{"formula": "reaction Ru(cymene)(tmm)* → Ru(CH2C(CH)CH2)(cymene)* + H* on Ru(0001) precovered with 7.5 NH per nm²", "case": "1.59 nm² cell, cymene: p-cymene, tmm: trimethylenemethane", "xc": "r2SCAN+rVV10//rev-vdW-DF2", "remark": "the same calculation in rev-vdW-DF2 missed its lab check on clean surfaces' barriers; the layer has a lower arrangement that the search missed", "activation barrier from the adsorbed reactant [eV]": 0.78}
{"formula": "formation of adsorbed 1,3-cyclohexadiene and H* from cyclo[CH2CH2CH2CHCHCH]* on Ir(100)", "case": "chd: 1,3-cyclohexadiene", "xc": "r2SCAN+rVV10//rev-vdW-DF2", "remark": "the same calculation in rev-vdW-DF2 missed its lab check", "activation barrier from the adsorbed reactant [eV]": 0.36}